Calculated properties

Compound, System, Method, Remark, Momentum-transfer cross section (at 100 eV) [Å²], Momentum-transfer cross section (at 300 eV) [Å²], Momentum-transfer cross section (at 1000 eV) [Å²], Momentum-transfer cross section (at 3000 eV) [Å²]
single gas-phase pair of neutral N and Ru atoms, "lowest electronic state found, classical scattering by the repulsive part of the potential, by centre-of-mass energy", scalar-relativistic CCSD(T), not checked against measurements, 2.35, 1.49, 0.753, 0.336